Simulation summary

1. Au2Cu5Pd5 (space group C2/m): r²SCAN shortest Pd–Cu bond length 2.62 Å, shortest Cu–Au bond length 2.66 Å